Computed values

[r2SCAN with half a core hole] amorphous multicomponent oxide with In, Ga and Zn cations in a mole ratio of 10:1:1, O atom (neighbours Zn at 2.05 Å (which has 4 O), In at 2.07 Å (5 O), In at 2.22 Å (6 O), In at 2.40 Å (6 O)), non-defective cell, melt-quench realization 6, spectrum broadened by 1 eV, photon energies calibrated using the experimental ZnO peak (remark: not checked against measurements; a learned potential made the glass): peak cross-section of the O K-edge absorption (1st of 3 peaks) = 1.11 Mb, peak cross-section of the O K-edge absorption (2nd of 3 peaks) = 0.79 Mb, peak cross-section of the O K-edge absorption (3rd of 3 peaks) = 0.51 Mb
[PBEsol ΔSCF on r2SCAN+rVV10 geometries] uncovered (110) face of molybdenum, surface Mo atom (bonded to 10 Mo, and to 2 C of the adsorbate; 0.1 Å above the adsorbate-free surface's top heavy atom; one of 3 alike) beside the adsorbed product of the step CoCp2 → Co(C5H5)* + C5H5*, surface coverage 0.89 nm⁻² (remark: its lab check passed, but had no case like this; the product may have lower forms): core-level Mo 3d5/2 binding energy (from the Fermi level, calibrated to one measured line) = 227.81 eV, core-level Mo 3d5/2 binding-energy shift (relative to the substrate's own line) = -0.08 eV